We ran r²SCAN molecular dynamics on the recoil ejection of HfCl from the surface of hydroxylated monoclinic HfO2(001), with 7.6 bridging OH per nm², then modified (OH replaced by Cl: 1.9 per nm²) (20.37 eV kick of the HfCl group as a whole away from the surface along its normal, attached through 5 Hf-O bonds, Hf 2.25 Å below the topmost atom, 1.06 nm² cell at 0 K, one trajectory, fragment = kicked atoms with any co-departing ligands, minus dropped ones) (remark: may be off, as the trajectory didn't conserve energy well) and found that its kinetic energy of the departing fragment along the normal (at 13.3 fs) is 18.08 eV, its kinetic energy of the departing fragment along the normal (at 25.3 fs) is 14.99 eV, its kinetic energy of the departing fragment along the normal (at 40.3 fs) is 11.53 eV, its kinetic energy of the departing fragment along the normal (at 56.8 fs) is 8.87 eV, its kinetic energy of the departing fragment along the normal (at 74.8 fs) is 7.10 eV and its kinetic energy of the departing fragment along the normal (at 95.8 fs) is 5.70 eV.